Simulation summary

compound & symmetry & theory & remark & 2D magnetization M_2D of a freestanding layer [μB per nm²] \\
\hline
TmNiI & P-3m1 & r2SCAN+rVV10 & 4f moments left out & 1.8 \\